CPb3 (#6) by LDA (remark: doubtful: it includes the strain energy of another functional's geometry) → heat of formation 0.71 eV/atom
ZrGa (#62) by PET-MAD-S 1.6 (machine-learned potential) → heat of formation -0.74 eV/atom